crystal, symmetry, system, theory, remark, result
alpha-alumina, R-3c, "C_O–V_O complex, net spin 0 μB at charge 0 and 1 μB at charge -1", r²SCAN, -, mass-weighted displacement ΔQ between the charge states (0/-1) 1.98 amu^½ Å; largest displacement of an atom between the charge states (0/-1) 0.21 Å
α-cristobalite SiO2(101) with 4.9 single silanols per nm², -, "reaction O-AlMe2* + H2O2 → O-AlMe(OOH)* + CH4 (co-reactant's ligand exchange; following O-H* + AlMe3 → O-AlMe2* + CH4; the grafted Al is bonded to one O and one OH of the surface), 1.63 nm² cell", r2SCAN+rVV10, -, zero-point correction to the activation barrier (from the adsorbed state) -0.14 eV; zero-point correction to the transition-state energy (relative to the separated reactants) -0.09 eV; zero-point correction to the adsorption energy before reaction 0.05 eV; zero-point correction to the reaction energy (from the separated reactants to the separated products) -0.01 eV
"aminated monoclinic HfO2(001), with 3.8 bridging NH2 and 3.8 bridging OH per nm²", -, "surface Hf atom (bonded to 5 O and N, and to N of the adsorbate; 1.1 Å below the adsorbate-free surface's top heavy atom) beside intact adsorbed Hf(NMe2)4, coverage 0.95 per nm²", PBEsol ΔSCF on r2SCAN+rVV10 geometries, "its lab check passed, but had no case like this; the surface is metastable, as it has a lower form; at best metastable, as a reacted form is lower; less sure, as electrons probably drifted into a level that the hole pulls down; less sure for a transition metal in a compound", core-level Hf 4f7/2 binding-energy shift (relative to the substrate's own line) -0.11 eV
niobium phosphide, I4_1md, "suspended (100)-oriented film, 0.67 nm in thickness,, 4 atomic layers, with 2.6 F atoms/nm² adsorbed in an ordered layer on the top face, 300 K, current along [010]", PBEsol on rescaled r2SCAN geometries, not checked against measurements, ballistic conductance per width 3.34 G₀/nm; ballistic conductance per cross-sectional area 0.389 ×10¹⁵ S/m²; ratio to the bulk's ballistic conductance per area 6.04; ratio to the bulk's conductivity (at the same constant relaxation time) 3.10; ratio to the clean film's ballistic conductance (along the same crystal direction) 0.802